First-principles data

According to MACE-MPA-0 (machine-learned potential), Ti2TaCo6Al3 (Pmm2) (+1.5% biaxial strain in the (001) plane) has an energy relative to the unstrained cell of 4.083 meV/atom and a mean in-plane stress, positive in tension of 3.258 GPa.